Calculated properties

At the DFT (PBEsol) level, CdZnS2 in No. 186 ((10-10) biaxial strain, ε = +1%) shows a CBM effective mass of 0.14 m_0.

According to PET-OMat-S (machine-learned potential), RhCo in No. 166 has a ΔE (vs. P-6m2 phase) of 29.98 meV atom⁻¹.

At the LDA (VWN)+SOC level, TaTe2 in R-3m shows a DOS near EF (about ±0.2 eV) of 0.675 states/eV per atom and a ⟨vF⟩ of 4.623 10⁵ m/s.

According to rev-vdW-DF2, GaP in No. 194 has a volumetric mass density of 3.382 g/cc, an average nearest-neighbour interatomic distance of 2.257 angstrom, a length of lattice vector a of 3.909 angstrom, a c-axis lattice parameter of 7.471 angstrom and an average Ga-site bond length (3 nearest neighbors) of 2.257 angstrom. Experimentally, GaP (zincblende, F-43m) has a density of 4.13 g/cm³ (300 K).